Simulation summary

According to r2SCAN on HSE06 geometries, the Na_{i}–N_{O} pair in α-quartz SiO2 in P3_221 (charge +1, spin 1/2, about C1 symmetry, nucleus: O with 2 Si at 1.61 Å, 2.67 Å from the atom with the most spin) has a CQ(¹⁷O) of -4.98 MHz and a Voronoi atomic spin population ρ of 0.029 electrons. At the r2SCAN+rVV10//rev-vdW-DF2 level, the reaction Ru(Me-amd)2(CO)2* + O* → Ru(CH3NC(CH3)NCH2)(Me-amd)(CO)2* + OH* on Ru(10-15) precovered with 5.9 O per nm² (1.69 nm² cell, Me-amd: N,N'-dimethylacetamidinate) (remark: the same calculation in rev-vdW-DF2 missed its lab check on clean surfaces' barriers; the layer rearranges into a higher form than its reference, and a lower one may exist; the search may have missed a lower arrangement of the layer) shows an activation barrier from reactants adsorbed at infinite separation of 2.05 eV. According to r2SCAN on r2SCAN+rVV10 geometries, a surface Zn atom (bonded to 3 O, and to Cl of the adsorbate; 1.5 Å below the adsorbate-free surface's top heavy atom) beside intact adsorbed SiH2Cl2 on hydroxylated wz-ZnO(0001) (5.6 μ-OH nm⁻²) (surface concentration Γ = 0.92 nm⁻²) (remark: the slab has an unscreened polarization field; at best metastable, as a reacted form is lower; a bond of the surface opens) has a ground-state partial charge on Zn from Bader analysis of 1.24 e and a final-state Bader charge of Zn, including the core-hole charge of 1.82 e. According to DD-RSH-CAM, Mn_{Si} in Si2CN4 in Aea2 (remark: this method missed its lab check on levels) has an E_ZPL (electron capture, initial charge -1) of 4.14 eV, a Franck-Condon shift dFC for capture of an electron by a center of charge -1 of 1.23 eV, a mean phonon energy ħω for electron capture at q = -1 of 103 meV, a classical barrier for nonradiative electron capture in the -1 charge state of 1.71 eV, a free-to-bound emission peak (radiative electron capture, initial q = -1) of 2.90 eV and a spectral width of the emission at T = 300 K (e⁻ capture, initial q = -1) of 0.86 eV. According to ωB97X-D3(BJ), the gas-phase protolysis Cu(acac)2 + (CH3)3CNH2 → Cu((CH3)3CNH)(acac) + Hacac (Hacac: acetylacetone (enol), acac: acetylacetonate) has a S(products) − S(reactants) at 298 K and 1 bar of 24.0 J/(mol K) and a ΔZPE of reaction of -2.8 kJ/mol. At the RPBE//rev-vdW-DF2 level, the reaction Ir(acac)(CO)2* + O* → Ir(CH3C(O)CHC(CH2)O)(CO)2* + OH* on Ir(100) (acac: acetylacetonate) (remark: this method puts whole depositions too far uphill) shows a reaction energy relative to isolated adsorbed species, without coadsorbate interactions of -0.69 eV. According to LAK on r2SCAN geometries, a Zn atom (bonded to 4 O; 3.99 Å from the defect) at an O vacancy (charge +2; the missing O was bonded to 1 Ga and 2 Zn; nearest metals Zn at 1.9 Å, Ga at 2.2 Å, Zn at 2.6 Å, Ga at 3.2 Å and Ga at 3.9 Å) in non-crystalline Ga-Zn oxide of metal composition Ga:Zn = 1:2 (remark: such values missed their lab check; a learned potential made the glass; includes a lasting rearrangement of the glass) has a QCC C_Q for Zn-67 of 20.5 MHz. According to harmonic transition-state theory on RPBE//rev-vdW-DF2, the reaction TiCpCl3* + SiI3* → TiCpCl2* + SiClI3* on Si/Ti-terminated Ti5Si3(0001) (remark: the program warned about an electronic state; an adsorbate's ring lies on the surface, and has nearly left its metal; an adsorbed state has a lower form, perhaps behind a barrier; a pose with a barely broken bond is lower; the path may rise further; a much lower path may exist; only an estimate, as no saddle converged; further bonds break past the saddle) has a common logarithm of the rate constant of the back reaction in s⁻¹ per site, at 300 °C and unit coverages of 5.5. At the HSE06 level, Si on Ga's site next to interstitial F in InGaZnO4 in P2/m (with its cations ordered, net spin 1 μB at charge +1 and 0 μB at charge 0, in a metastable form at charge 0) (remark: the same atoms are lower as another defect) shows a (+/0) charge transition level above the VBM of 0.63 eV and a donor ionization energy (+/0) of 2.39 eV. According to RPBE//rev-vdW-DF2, the reaction Mo(PhEt)2* → Mo(PhEt)* + PhEt* on Mo(111) (PhEt: ethylbenzene) (remark: this method puts whole depositions too far uphill; an adsorbate's ring lies on the surface, and has nearly left its metal) has a reaction energy relative to isolated adsorbed species, without coadsorbate interactions of -3.24 eV. At the RPBE-D3//r2SCAN+rVV10 level, Pt(MeCp)Me3 adsorbed on bare Si(100), with buckled dimers (p(2×2)) (molecular adsorbate, areal density 0.85 nm⁻²) (remark: the same calculation in r2SCAN+rVV10 missed its lab check; partly dissociated, with a bond stretched by over 18%; at best metastable, as a reacted form is lower in r2SCAN+rVV10) shows an energy of adsorption, negative when adsorption is favorable of -2.65 eV. At the r2SCAN+rVV10 level, a C atom (bonded to H and 2 O) of intact adsorbed HCOOH on hydroxylated β-Ga2O3(010), with 5.8 terminal OH and 5.8 bridging OH per nm² (coverage 0.73 per nm²) (remark: partly dissociated, with a bond stretched by over 18%; at best metastable, as a reacted form is lower) shows a d_C-H of 1.10 Å, a minimum C–O bond length of 1.25 Å, a longest C–O bond length of 1.26 Å and a Δz above the uppermost heavy atom of the adsorbate-free surface of 0.6 Å. According to r2SCAN+rVV10, the reaction Zn* + 2 F* + N2H4(g) → Zn vacancy + ZnF2(N2H4)(g) at a top Zn atom (originally bonded to 5 F) on ZnF2 surface with (110) orientation (1.65 nm² surface cell) (remark: not checked against measurements) has a ΔE_rxn per atom removed (overall reaction) of 2.92 eV. At the HSE06 ΔSCF on r2SCAN geometries level, the S_{O}–F_{O} pair in baddeleyite-type HfO2 (charge -1, on the O site with 3 Hf at 2.04 to 2.14 Å, atom: Hf with 5 O at 2.12 to 2.21 Å, 1 F at 2.36 Å and 1 S at 2.36 Å, 2.2 Å from the defect) (remark: such values missed their lab check, which had only other elements; the frozen core may make Hf's shifts 10 to 20% too large) shows a Hf 4f core-level shift (CLS) referenced to the ideal bulk crystal of -1.82 eV. According to DD-r2SCAN, Pd_{Ga} in cubic GaP (M_tot = 2 μ_B at q = +1, M_tot = 3 μ_B at q = 0) (remark: the spin is unsure; such barriers missed their lab check, and real ones can be far lower) has a Marcus-theory energy barrier to hole capture, initial charge 0 of 0.03 eV. At the r2SCAN on r2SCAN+rVV10 geometries level, a C atom (bonded to 2 H, C and S) of intact adsorbed HexSH on a-Al2O3 functionalized with OH at 7.2 groups/nm² (surface concentration Γ = 0.45 nm⁻²) (remark: one small patch, and a learned potential made the glass; the surface is metastable, as it has a lower form) shows a ground-state partial charge on C from Bader analysis of -0.05 e, a final-state Bader charge of C, including the core-hole charge of -1.08 e and an adsorbate's uptake of Bader electrons in response to core ionisation (overstates the charge transfer) of 0.10. At the rev-vdW-DF2 level, SiH3SiH2SiH2 adsorbed on Co/Si-terminated CoSi(100) precovered with 8.5 Cl per nm² (1.17 nm² cell) (remark: this method missed its lab check on clean surfaces; the surface itself rearranges; the layer rearranges into a higher form than its reference, and a lower one may exist) shows a formation energy w.r.t. SiH4(g) + H2(g) of 0.46 eV. According to r²SCAN, the V_{As}–O_{As} pair in zinc-blende GaAs in F-43m (total magnetic moment 1 μB for q = -1 and 0 μB for q = -2, metastable configuration at q = -1) (remark: one charge is never the lowest (negative U); the same atoms are lower as another defect) has an offset ΔQ of the potential energy curve minima for charge states -1 and -2 of 8.17 amu^½ Å and a largest single-atom relaxation between charge states -1 and -2 of 0.71 Å. According to r2SCAN on HSE06 geometries, the Sr_{Zr}–N_{O} pair in m-ZrO2 (charge +2, spin 1/2, on the O site with 3 Zr at a mean 2.09 Å, about C1 symmetry, nucleus: O with 1 N at 1.36 Å and 3 Zr at 2.26 to 2.42 Å, 1.36 Å from the atom with the most spin) has a CQ(¹⁷O) of -12.2 MHz and a Voronoi atomic spin population ρ of 0.117 electrons. At the rev-vdW-DF2 level, SiBr3N(CH3)2_ad → N(CH3)2_ad + SiBr3_ad on ZrSi2(021) (Si-term., c < a < b) (remark: this method missed its lab check; only an estimate, as no saddle converged) shows an ETS − EIS, with the adsorbed reactant as initial state of 1.03 eV and a transition-state energy relative to the gas-phase reactant of 0.26 eV. According to LAK ΔSCF on r2SCAN geometries, an O atom (neighbours Zn at 1.93 Å (which has 4 O), In at 2.03 Å (4 O), Zn at 2.05 Å (5 O), Zn at 2.08 Å (4 O); 2.42 Å from the defect) at an O vacancy (charge +2; the missing O was bonded to 2 In and 2 Zn; nearest metals In at 2.4 Å, In at 2.7 Å, Zn at 2.7 Å, Zn at 2.7 Å and Zn at 2.7 Å) in non-crystalline In-Zn oxide of metal composition In:Zn = 1:1 (remark: not checked against measurements; a learned potential made the glass; without the cell's charged background, about 0.2 eV higher per unit of positive charge) has an O 1s core-level binding energy shift relative to the O average in the defect-free film of 0.70 eV. According to PBEsol on r2SCAN geometries, Mg interstitial in a-Ni60Nb40 (starting positions at the largest voids, after relaxation, mean over sites) (remark: not checked against measurements; a learned potential made the glass) has a dissolution energy relative to bulk Mg of 1.15 eV. At the HSE06-D3(BJ)//r2SCAN+rVV10 level, the reaction AlCl2* + F* + HCl(g) → AlCl3* + HF(g) at a top Al atom (originally bonded to 6 F) on six-coordinate site of α-AlF3(01-12) (1.92 nm² surface cell) (remark: not checked against measurements; a state may be metastable) shows a ligand uptake energy (negative = exothermic) of 1.06 eV. At the r²SCAN level, an O atom (neighbours In at 2.06 Å (which has 5 O), In at 2.07 Å (5 O), In at 2.07 Å (6 O); 2.51 Å from the defect) at an O vacancy (charge 0; the missing O was bonded to 4 In; nearest metals In at 1.9 Å, In at 2.0 Å, In at 2.4 Å, In at 2.5 Å and In at 3.6 Å) in amorphous In2O3 (remark: not checked against measurements; a learned potential made the glass; it may ionize in a larger cell; with the core hole its sign may differ) shows an initial-state O 1s core-level shift (CLS) from the mean O binding energy in the defect-free film of -0.03 eV and a defect-induced initial-state shift in the O 1s binding energy of the same atom of 0.49 eV. According to rev-vdW-DF2, an ordered monolayer of the amine C12H27N (R-NH2 → RNH2*, R = dodecyl) on bare θ-TaN(0001), ending in Ta (Γ = 3.84 molecules nm⁻², 2/cell) (remark: this kind of calculation missed its lab check; such tilts were far too large) has an avg. tail tilt vs. surface normal of 49 deg. At the LAK on r2SCAN geometries level, an O atom (bonded to 3 Ga at 1.85 to 2.07 Å) in non-crystalline Ga-Zn oxide of metal composition Ga:Zn = 5:1 (undefected host, quenched structure no. 6) (remark: such values missed their lab check; a learned potential made the glass) shows a ¹⁷O quadrupole coupling C_Q (eQV_zz/h) of 4.82 MHz. At the r2SCAN-D4/SMD//B3LYP-D4 level, the aqueous cleavage of the Si-O bond of Si(OH)3-OB(OH)3⁻ (a cluster model of borosilicate glass) by OH⁻ with N(CH3)4⁺ (explicit solvation by 3 extra waters, 1 molar etchant in preassociated form, associative channel) (remark: this method missed its lab check; the change with temperature is unreliable) shows a log10 of the Eyring rate constant per bond (s⁻¹) at 80 °C and 1 M preassociated etchant of 2.5. According to RPBE on rescaled r2SCAN geometries, a freestanding nanowire (growth direction [100], diameter 2.04 nm) of WSi2 in I4/mmm (longitudinal transport at 300 K, one 78-atom W26Si52 unit per period) (remark: not checked against measurements; functionals differ widely on its moments; its moments gain little, and may vanish with more k-points) has a ballistic conductance at -0.2 eV relative to the Fermi level of 16.4 G₀, a ballistic conductance at -0.1 eV relative to the Fermi level of 15.4 G₀, a ballistic conductance at +0.1 eV relative to the Fermi level of 12.7 G₀ and a ballistic conductance at +0.2 eV relative to the Fermi level of 11.1 G₀. At the HSE06 level, a •N≡Ga3 dangling bond with an added F, near the interface of Si3N4 on polar-face GaN (1.1 Å from the Si3N4/N-face GaN(000-1) interface (interface 2), on the GaN side) (remark: one site in one model; the site was built around H, so may be tight; a lower structure may be missing; a nearby site is lower; a lower state of another sort isn't counted; not checked against measurements) shows an Eb(F) at constant q = 0 (vs. free F atom, Eb > 0 means bound) of 2.58 eV and an Eb vs. free F atom (EF = EV of GaN, positive when bound) of 2.58 eV. According to PBEsol on rescaled r2SCAN geometries, a substrate-free layer, 2 nm thick, parallel to the (101) plane of ZrAl3 in I4/mmm (D0₂₃, 41 atomic layers, symmetric Al termination, cleaved 0.49 Å above the next Al plane) (remark: not checked against measurements) has a formation energy per atom relative to the bulk compound at 0 K (chemical potential of excess atoms taken from aluminum metal) of 0.208 eV/atom and a 0 K surface excess energy per nominal area with a metallic Al reservoir for off-stoichiometric atoms of 1.95 J m-2. According to r2SCAN molecular dynamics, the recoil ejection of O from the surface of initially bare TiN(100), then modified (N replaced by 2 O: 2.8 per nm²) (kick along the outward normal to the O atom, which has 1 O-Ti bond to the surface and is outermost, 0.71 nm² cell at 0 K, one trajectory after a recoil of 8.519 eV) has a kinetic energy of the oxygen atom's motion normal to the surface at 5.66 fs into the trajectory of 5.73 eV, a kinetic energy of the oxygen atom's motion normal to the surface at 12.96 fs into the trajectory of 3.40 eV, a kinetic energy of the oxygen atom's motion normal to the surface at 20.58 fs into the trajectory of 2.29 eV, a kinetic energy of the oxygen atom's motion normal to the surface at 31.89 fs into the trajectory of 1.46 eV, a kinetic energy of the oxygen atom's motion normal to the surface at 45.88 fs into the trajectory of 1.03 eV and a kinetic energy of the oxygen atom's motion normal to the surface at 59.19 fs into the trajectory of 0.85 eV. At the RPBE level, P substituting for Al at the coincidence interface of Al3Sc(111) with N-terminated wurtzite AlN(000-1) (one solute atom per 1.16 nm², matched at 4:13 surface cells, rotated by 13.9°, AlN strained by 3.2% and 3.2%) (remark: not checked against measurements; an idealized interface, with no sites tried inside the AlN) shows an E_seg,min (from a substitutional site in bulk Al3Sc, negative if bound) of -0.90 eV.